Benchmark for defect chalcopyrite HgAl2Te4

Lattice constant a: calculated: GGA-PBEsol 6.129 Å; r²SCAN 6.23 Å | measured: 6.004 Å (defect chalcopyrite, 298 K, structure assignment marked uncertain); 6 Å; 5.992 Å (chalcopyrite type, tetragonal)
Lattice constant c: calculated: GGA-PBEsol 11.8 Å; r²SCAN 11.89 Å | measured: 12.11 Å (defect chalcopyrite (uncertain), 298 K); 12.1 Å; 12.09 Å (chalcopyrite type, tetragonal)
Density: calculated: r²SCAN 5.51 g/cm³; HSE06 5.52 g/cm³; GGA-PBEsol 5.728 g/cm³; HSE06+D3 5.95 g/cm³; r2SCAN+rVV10 5.65 g/cm³; vdW-DF3-opt2 5.63 g/cm³; HSEsol 5.75 g/cm³; rev-vdW-DF2 5.58 g/cm³; GGA-PBE 5.39 g/cm³ | measured: 5.81 g/cm³ (defect chalcopyrite (uncertain))